Calculated properties

According to EAM (force field), CuCoTi2 (#99) has a bulk modulus B_0 of 119 GPa.
At the HSE06@PBE level, ordered Hf0.5Zr0.5Se2 (#11) shows a calculated minimum direct band gap of 1.632 eV.